Simulation summary

When a Co1 H6 La1 Sr1(110) slab [F-43m, #216] (10.3 Å thin film) is calculated with PET-OMat-S (machine-learned potential), the surface energy is 0.58 J/m2.
We ran HSE06 on a Mg3 Pd2 Rh1 Y3(10-10) slab [P-62m, #189] (19.0 Å thin film) (remark: doubtful: it includes the strain energy of another functional's geometry) and found that its surface energy is 1.12 J/m2.
When a lithium aluminum telluride(110) slab [I-42d, #122] (20.2 Å thin film) is calculated with PBEsol, the surface energy is 0.40 J/m2.
We ran PBEsol on a Pt1 V2(001) slab [Fmmm, #69] (5.9 Å thin film) and found that its surface energy is 3.44 J/m2.
When the (111) surface of vacancy-ordered double perovskite Rb2ZrCl6 [Fm-3m] (5.8 Å film) is calculated with HSE06, the surface energy is 0.05 J/m2.
When an Au5 Pd4(110) slab [I4/mmm, #139] (12.0 Å thin film) is calculated with r2SCAN, the surface energy is 1.33 J/m2.
When an As4 Sc5 Se1(010) slab [Immm, #71] (5.4 Å thin film) is calculated with r²SCAN+SOC (remark: doubtful: it includes the strain energy of another functional's geometry), the surface energy is 0.71 J/m2.
We ran LDA on a Sb2 Se6 Sn3(10-11) slab [P-31m, #162] (9.3 Å thin film) (remark: doubtful: it includes the strain energy of another functional's geometry) and found that its surface energy is 0.40 J/m2.
When the (10-10) surface of Hf2Zr7 [P-62m] (22.4 Å film) is calculated with PBEsol, the surface energy is 1.83 J/m2.
We ran HSE12 on a Cu1 Ga3 Gd1(100) slab [I4mm, #107] (6.1 Å thin film) (remark: doubtful: it includes the strain energy of another functional's geometry) and found that its surface energy is 1.22 J/m2.
When a Ti1 Zn1 Zr4(101) slab [P4/mmm, #123] (9.0 Å thin film) is calculated with r2SCAN, the surface energy is 1.90 J/m2.
We ran HISS on the (001) surface of Ba2NiO4 [I4/mmm] (6.4 Å film) (remark: doubtful: it includes the strain energy of another functional's geometry) and found that its surface energy is 0.33 J/m2.
When the (001) surface of Ti2Fe [I4/mmm] (9.4 Å film) is calculated with r²SCAN+SOC (remark: doubtful), the surface energy is 1.66 J/m2.
We ran SevenNet-0 (machine-learned potential) on a Co1 Ni4 Pd1(11-20) slab [P3m1, #156] (6.3 Å thin film) and found that its surface energy is 1.78 J/m2.
We ran PBEsol on a cesium hexafluoroaurate(11-20) slab [R-3, #148] (8.0 Å thin film) and found that its surface energy is 0.07 J/m2.
When a Ba2 Nb1 O6 Tb1(100) slab [I4/m, #87] (5.9 Å thin film) is calculated with HISS (remark: doubtful: it includes the strain energy of another functional's geometry), the surface energy is 1.00 J/m2.
When a Co2 Ir2 Ru1(10-11) slab [R-3m, #166] (9.1 Å thin film) is calculated with BEEF-vdW (remark: doubtful: it includes the strain energy of another functional's geometry), the surface energy is 2.67 J/m2.
When the (001) surface of RuIr [Pmma] (4.7 Å film) is calculated with HISS (remark: doubtful: it includes the strain energy of another functional's geometry), the surface energy is 3.05 J/m2.
We ran r2SCAN on the (0001) surface of VCo3 [R-3m] (8.0 Å film) (remark: doubtful) and found that its surface energy is 2.04 J/m2.
When a Cu2 Ge1 S2 Se2 Zn1(110) slab [Pmn21, #31] (10.0 Å thin film) is calculated with rSCAN (remark: doubtful: it includes the strain energy of another functional's geometry), the surface energy is 0.30 J/m2.
When the (110) surface of Ni4Cu5 [I4/mmm] (10.5 Å film) is calculated with HSE06 (remark: doubtful: it includes the strain energy of another functional's geometry), the surface energy is 1.04 J/m2.
When a Cd1 Hg2 Se2 Te1(100) slab [Cmc21, #36] (6.6 Å thin film) is calculated with r²SCAN+D3(BJ)-ATM (remark: doubtful: it includes the strain energy of another functional's geometry), the surface energy is 0.24 J/m2.
We ran HSE06 on an Al1 Zn1 Zr2(100) slab [I4/mmm, #139] (4.3 Å thin film) (remark: doubtful: it includes the strain energy of another functional's geometry) and found that its surface energy is 1.72 J/m2.
When the (110) surface of In2AlP3 [Cmc21] (8.0 Å film) is calculated with LDA (remark: doubtful: it includes the strain energy of another functional's geometry), the surface energy is 0.76 J/m2.